TaFeNiPt (Pmmm)
functional: r2SCAN
450 nm reflectance: 58 %
550 nm reflectance: 56 %
633 nm reflectance: 60 %
650 nm reflectance: 60 %

Mg4Rh3 (I4/mmm)
functional: r2SCAN
450 nm reflectance: 49 %
550 nm reflectance: 54 %
633 nm reflectance: 57 %
650 nm reflectance: 58 %